Q: What does HISS give for a Ga dangling bond back-bonded to three N atoms near the Al2SiO5/GaN(0001) interface (0.9 Å into the GaN from interface 1, the Ga face, (0001), of GaN against Al2SiO5, total charge 0, reaction: among the atoms of Ga• + H2, a step that breaks H-H and forms Ga-H) (remark: one path at one site in one model; the end was held apart, and is no minimum; not checked against measurements)?
A: The FS energy referenced to the separated reactants, neutral dangling bond and gas-phase H2 is 1.49 eV.